compound & system & theory & remark & result \\
\hline
a-In–Ga–Zn–O with cation ratio In:Ga:Zn = 1:1:2 & Zn atom (neighbours O at 1.89, 1.90 and 2.06 Å; H at 1.71 Å; nearest metal Zn at 3.08 Å; 1.71 Å from the defect) at an O vacancy holding one H (charge +1; as H on metal; the missing O was bonded to 2 In and 2 Zn; nearest metals Zn at 1.8 Å, In at 2.1 Å, In at 2.3 Å, Zn at 2.5 Å and In at 3.1 Å) & r²SCAN & such values missed their lab check; a learned potential made the glass; the sign means little, as η is near 1 & quadrupole coupling C_Q of ⁶⁷Zn 23.4 MHz; field-gradient asymmetry η 0.93 \\
amorphous InGaZnO4 of low density (5.24 g/cm³) & Zn atom (bonded to 5 O at 2.00 to 2.27 Å) (the higher in coupling of 2 such), defect-free, quenched sample 6 & r²SCAN with semicore states & such values missed their lab check; a learned potential made the glass & quadrupole coupling C_Q of ⁶⁷Zn 29.6 MHz \\
a-In–Ga–Zn–O with cation ratio In:Ga:Zn = 2:1:3 & Zn atom (bonded to 4 O; to 5 O without the defect; 2.34 Å from the defect) at interstitial H (charge +1; as a hydroxyl; nearest metals Zn at 2.3 Å, Zn at 2.3 Å, Zn at 2.7 Å, Zn at 2.7 Å and Ga at 2.8 Å) & HSE06 on r²SCAN geometries & such values missed their lab check; a learned potential made the glass & quadrupole coupling C_Q of ⁶⁷Zn 23.1 MHz \\
amorphous In-Zn-O with In:Zn = 1:3 & Zn atom (bonded to 4 O at 1.97 to 2.04 Å), non-defective cell, melt-quench realization 1 & r²SCAN & such values missed their lab check; a learned potential made the glass; the sign means little, as η is near 1 & quadrupole coupling C_Q of ⁶⁷Zn 13.8 MHz; field-gradient asymmetry η 0.94 \\
a-In–Ga–Zn–O with cation ratio In:Ga:Zn = 1:3:6 & Zn atom (bonded to 5 O; 2.65 Å from the defect) at an O vacancy holding one H (charge +1; as H on metal; the missing O was bonded to 1 Ga and 2 Zn; nearest metals Ga at 1.8 Å, Zn at 1.9 Å, Zn at 2.3 Å, Zn at 2.6 Å and Ga at 3.3 Å) & LAK on r²SCAN geometries & such values missed their lab check; a learned potential made the glass & quadrupole coupling C_Q of ⁶⁷Zn 24.2 MHz \\
amorphous Ga-Zn-O with Ga:Zn = 1:5 & Zn atom (bonded to 2 O and 1 H; to 3 O without the defect; 1.75 Å from the defect) at an O vacancy holding one H (charge -1; as H on metal; the missing O was bonded to 4 Zn; nearest metals Zn at 1.8 Å, Zn at 1.8 Å, Zn at 2.2 Å, Zn at 2.7 Å and Zn at 3.3 Å) & r²SCAN & such values missed their lab check; a learned potential made the glass; metals trap two of the electrons, and in HSE06 such forms are almost never as stable as charge +1; the sign means little, as η is near 1 & quadrupole coupling C_Q of ⁶⁷Zn -43.8 MHz; field-gradient asymmetry η 0.94 \\
a-In–Ga–Zn–O with cation ratio In:Ga:Zn = 4:2:3 & Zn atom (bonded to 4 O and 1 H; to 4 O without the defect; 1.96 Å from the defect) at interstitial H (charge -1; as H on metal; nearest metals Ga at 1.6 Å, Zn at 2.0 Å, In at 2.7 Å, Zn at 3.0 Å and Zn at 3.3 Å) & LAK on r²SCAN geometries & such values missed their lab check; a learned potential made the glass; usually not the lowest form at this charge & quadrupole coupling C_Q of ⁶⁷Zn -20.7 MHz \\
a-In–Ga–Zn–O with cation ratio In:Ga:Zn = 5:1:6 & Zn atom (bonded to 4 O; 2.24 Å from the defect) at an O vacancy holding one H (charge -1; as H on metal; the missing O was bonded to 1 In and 3 Zn; nearest metals Zn at 1.6 Å, Zn at 1.8 Å, In at 2.0 Å, Zn at 2.2 Å and Zn at 3.1 Å) & LAK on r²SCAN geometries & such values missed their lab check; a learned potential made the glass; it may ionize in a larger cell; metals trap two of the electrons, and in HSE06 such forms are almost never as stable as charge +1 & quadrupole coupling C_Q of ⁶⁷Zn -28.8 MHz \\
amorphous In-Zn-O with In:Zn = 1:2 & Zn atom (bonded to 4 O; 3.91 Å from the defect) at interstitial H (charge +1; as a hydroxyl; nearest metals Zn at 2.4 Å, Zn at 2.6 Å, Zn at 2.6 Å, Zn at 2.6 Å and Zn at 2.7 Å) & r²SCAN & such values missed their lab check; a learned potential made the glass; the structure isn't a minimum in HSE06 & quadrupole coupling C_Q of ⁶⁷Zn -21.2 MHz; field-gradient asymmetry η 0.72 \\
amorphous Ga-Zn oxide (Ga:Zn = 1:2) & Zn atom (bonded to 4 O; 3.55 Å from the defect) at an O vacancy (charge 0; the missing O was bonded to 2 Ga and 1 Zn; nearest metals Ga at 1.5 Å, Ga at 1.6 Å, Zn at 2.0 Å, Zn at 2.7 Å and Zn at 3.6 Å) & HSE06 on r²SCAN geometries & such values missed their lab check; a learned potential made the glass & quadrupole coupling C_Q of ⁶⁷Zn -21.8 MHz \\
a-In–Ga–Zn–O with cation ratio In:Ga:Zn = 1:1:4 & Zn atom (neighbours O at 1.91, 1.93, 2.06, 2.24 and 2.25 Å; nearest metal Ga at 2.87 Å; 2.76 Å from the defect) at interstitial H (charge +1; as a hydroxyl; nearest metals Zn at 2.3 Å, Ga at 2.4 Å, Ga at 2.7 Å, Zn at 2.8 Å and Zn at 3.2 Å) & LAK on r²SCAN geometries & such values missed their lab check; a learned potential made the glass; includes a lasting rearrangement of the glass & quadrupole coupling C_Q of ⁶⁷Zn -31.5 MHz; field-gradient asymmetry η 0.42 \\
amorphous In-Ga-Zn oxide (In:Ga:Zn = 2:2:1) & Zn atom (bonded to 4 O at 1.89 to 2.02 Å), defect-free, quenched sample 3 & r²SCAN & such values missed their lab check; a learned potential made the glass & quadrupole coupling C_Q of ⁶⁷Zn -25.3 MHz; field-gradient asymmetry η 0.36 \\
amorphous Ga-Zn-O with Ga:Zn = 2:1 & Zn atom (bonded to 4 O; 3.25 Å from the defect) at interstitial H (charge +1; as a hydroxyl; nearest metals Ga at 2.4 Å, Ga at 2.5 Å, Zn at 2.8 Å, Zn at 2.9 Å and Zn at 3.3 Å) & LAK on r²SCAN geometries & such values missed their lab check; a learned potential made the glass; includes a lasting rearrangement of the glass & quadrupole coupling C_Q of ⁶⁷Zn -10.0 MHz \\
amorphous In-Ga-Zn oxide (In:Ga:Zn = 2:3:1) & Zn atom (bonded to 5 O; 3.86 Å from the defect) at an O vacancy holding one H (charge -1; as H on metal; the missing O was bonded to 1 In, 2 Ga and 1 Zn; nearest metals Zn at 1.5 Å, Ga at 1.8 Å, Ga at 2.1 Å, Zn at 2.6 Å and In at 3.6 Å) & r²SCAN & such values missed their lab check; a learned potential made the glass; metals trap two of the electrons, and in HSE06 such forms are almost never as stable as charge +1; the sign means little, as η is near 1 & quadrupole coupling C_Q of ⁶⁷Zn 18.4 MHz; field-gradient asymmetry η 0.93 \\
a-In–Ga–Zn–O with cation ratio In:Ga:Zn = 3:1:2 & Zn atom (bonded to 4 O at 1.95 to 2.04 Å), non-defective cell, melt-quench realization 5 & r²SCAN with semicore states & such values missed their lab check; a learned potential made the glass & quadrupole coupling C_Q of ⁶⁷Zn 14.7 MHz \\
amorphous In-Zn-O with In:Zn = 1:1 & Zn atom (bonded to 4 O; 2.59 Å from the defect) at interstitial H (charge -1; as a hydroxyl; nearest metals Zn at 2.4 Å, Zn at 2.6 Å, Zn at 2.7 Å, Zn at 2.7 Å and Zn at 2.9 Å) & HSE06 on r²SCAN geometries & such values missed their lab check; a learned potential made the glass; it may ionize in a larger cell; metals trap two of the electrons, and in HSE06 such forms are almost never as stable as charge +1; includes a lasting rearrangement of the glass & quadrupole coupling C_Q of ⁶⁷Zn 27.8 MHz \\